{"compound": "Sr₃La₂As₄", "space_group": "Cmc2₁", "method": "DFT-r2SCAN", "volume [Å³/atom]": 32.9}
{"compound": "BaMnSc₂S₅", "space_group": "Amm2", "method": "DFT-r2SCAN", "volume [Å³/atom]": 22.6}
{"compound": "Ga₃SbAs₂", "space_group": "C2", "method": "r2SCAN+rVV10", "volume [Å³/atom]": 24.3}
{"compound": "Mn4Ni3Cu9", "space_group": "P4/mmm", "method": "DFT-r2SCAN", "volume [Å³/atom]": 11.9}
{"compound": "Mn₂TiAl", "space_group": "Fm-3m", "method": "DFT-r2SCAN", "volume [Å³/atom]": 14.1}
{"compound": "InWN₃", "space_group": "Cmme", "method": "r2SCANh", "volume [Å³/atom]": 19.4}
{"compound": "W₂NiCu", "space_group": "P-3", "method": "DFT-r2SCAN", "volume [Å³/atom]": 13.4}
{"compound": "RbNdNb₂O₆", "space_group": "P-1", "system": "no spin", "method": "DFT-r2SCAN", "volume [Å³/atom]": 16.8}
{"compound": "Ba₄CuO₄", "space_group": "Cmcm", "method": "DFT-r2SCAN", "volume [Å³/atom]": 20.3}
{"compound": "MgWAg₂", "space_group": "P2/m", "method": "DFT-r2SCAN", "volume [Å³/atom]": 17.1}
{"compound": "La₂FeTiPN₃", "space_group": "P4/nmm", "method": "DFT-r2SCAN", "volume [Å³/atom]": 15.5}
{"compound": "AuAl₅Si₄", "space_group": "Cmcm", "method": "DFT-r2SCAN", "volume [Å³/atom]": 18.6}
{"compound": "Zn₇Be₄Si₅B₂O₂₄", "space_group": "P1", "method": "DFT-HSE06", "volume [Å³/atom]": 10.4}
{"compound": "SnV₃O₈", "space_group": "P1", "method": "r2SCAN+U", "volume [Å³/atom]": 10.3}
{"compound": "Fe₂ScSbS₅", "space_group": "P2₁/c", "method": "r2SCAN+rVV10", "volume [Å³/atom]": 19.2}
{"compound": "ordered MgTe₀.₈S₀.₂", "space_group": "I-4m2", "method": "r2SCAN+rVV10", "volume [Å³/atom]": 30.9}